[r²SCAN] low-density non-crystalline InGaZnO4 (mass density 5.24 g/cm³), O atom (bonded to 1 In and 2 Ga; 3.75 Å from the defect) at an O vacancy (charge +2; the missing O was bonded to 1 In and 2 Ga; nearest metals Ga at 1.9 Å, Ga at 2.0 Å, In at 2.6 Å, In at 3.0 Å and Zn at 3.5 Å) (remark: not checked against measurements; a learned potential made the glass; without the cell's charged background, about 0.2 eV higher per unit of positive charge; with the core hole its sign may differ): O 1s binding energy shift without final-state effects, relative to the O average in the defect-free film = 0.16 eV, O 1s binding energy shift without final-state effects, relative to the same atom in the absence of the defect = 0.14 eV